Computed values

| crystal | symmetry | case | method | remark | result |
|---|---|---|---|---|---|
| ThWB4 | Cmmm | (131) surface | DFT (r2SCAN) | - | surface energy σ 2.27 J m-2 |
| chalcopyrite silver aluminum selenide | - | - | PBEsol, with HSE06's band energies | - | weighted electron mobility μ(m*_DOS/me)^(3/2) 42 cm²/(V s); c-axis electron mobility 650 cm²/(V s) |
| tetragonal BaO2 | I4/mmm | - | PBE0 | - | computed band gap 4.48 eV |
| Rb2V3O8 | P4bm | - | DFT (r2SCAN) | - | rigidity modulus 22 GPa; modulus of elasticity 56 GPa |
| Hg3Se2S | Cc, #9 | - | hybrid DFT (HSE06) | - | magnetic moment per atom 0.00 μB/atom |
| Al2Se2S | Cc, #9 | - | hybrid DFT (HSE06) | - | computed Eg^dir 3.68 eV |
| cubic barium stannate | Pm-3m, #221 | - | hybrid DFT (HSE06) | - | E_f -2.25 eV/atom |
| TiSe5 | Cmcm, #63 | - | r²SCAN+D4 | - | bulk elastic modulus 30 GPa |
| Na2CuFeO4 | P2/m, #10 | gap: own, wavelength: 365, period: 100, width: 30, height: 150 | r²SCAN+U, with independent particles | - | film n at 365 nm 1.76; k_film(365 nm) 0.88 |
| YMg2In3 | Cmmm, #65 | - | DFT (r2SCAN) | - | E_f -0.38 eV/atom |
| Zr6FeBi2 | P-62m, #189 | - | DFT (r2SCAN) | - | maximum local moment m_max 2.08 μ_B; spontaneous magnetization 0.00 T; spin polarization ratio at the Fermi energy (absolute value) 0.00 %; min(E_non-FM) − EFM -6 meV per magnetic atom |
| MgMo2O4 | Fd-3m | - | Boltzmann equation in r²SCAN+U | without scattering by spins | ratio of maximum to minimum directional lattice thermal conductivity at 300 K from the Boltzmann transport equation with r2SCAN+U 1.00; smallest principal value of the lattice thermal conductivity tensor at 300 K from the Boltzmann transport equation with r²SCAN+U 30.70 W/(m K); Tr(κph)/3 at 300 K from the phonon Boltzmann equation at the r2SCAN+U level 30.70 W/(m K); orientationally averaged lattice contribution to the thermal conductivity for a crystallite size of 50 nm at 300 K (DFT+U, r2SCAN functional) 9.3 W/(m K) |
| Ag2HgO2 | P43212, #96 | - | HSEsol | - | magnetic moment per atom 0.00 μB/atom |
| WRu3 | P-6m2, #187 | - | DFT (r2SCAN) | - | average volume per atom 14.1 A^3/atom |
| MgZn7Te8 | F-43m, #216 | - | r²SCAN+rVV10 | - | rigidity modulus 23 GPa; modulus of elasticity 59 GPa |
| Ta6GaC4 | Cmcm, #63 | - | phonons alone in r²SCAN, at 300 K | - | mean free path of conduction electrons at 300 K with the r2SCAN meta-GGA 3.4 nm |